Calculated properties

tetragonal MnCo3Ga4 in #123
functional: HSE06
average DOS within approximately ±0.2 eV of the Fermi level: 0.295 states/eV per atom
spin polarisation of the electronic states near the Fermi level: -27.47 %
largest on-site spin moment: 4.262 μB

scheelite-type YVO4 in I41/a, -3% biaxial strain in the (100) plane, other dimensions held
functional: HSE06
calculated direct band gap: 4.411 eV
experiment: unstrained YVO4 (I41/amd): band gap = 3.7 eV (phosphor host, Eu activated)

monoclinic Na2LaYSe4 in #10
functional: MACE-MPA-0 (machine-learned potential)
VRH shear modulus G: 20.13 GPa
Hill Young's modulus EH: 50.18 GPa
Poisson's ratio (Hill): 0.246
polycrystalline longitudinal elastic wave velocity vl: 3.683 km/s
transverse elastic wave velocity in the polycrystal: 2.136 km/s
θD^el: 233.1 K

trigonal ordered Hf1.5Ti0.5CGe in #156
functional: PBEsol
lowest q = 0 optical phonon frequency ν_opt (minus sign if imaginary): 65.31 cm^-1
phonon contribution to the basal-plane electrical resistivity at 300 K: 19.77 μΩ·cm
phonon-induced electrical resistivity in the c direction at 300 K: 26.44 μΩ·cm
λep: 0.400
mean free path of electrons at 300 K: 7.286 nm